DFT results

Compound, System, Method, Remark, Threshold energy for recoil ejection [eV], Ratio of threshold recoil energy to frozen-atom removal energy
Si(111) with one chemisorbed hydrogen atom on every atop site, "recoil ejection of SiH from the surface, kick along the outward normal to the group SiH as a whole, which has 3 Si-Si bonds to the surface and whose Si lies 1.50 Å below the highest atom, 1.15 nm² cell at 0 K", r2SCAN molecular dynamics, this method missed its lab check on differences between elements' cohesive energies, 8.51, 1.22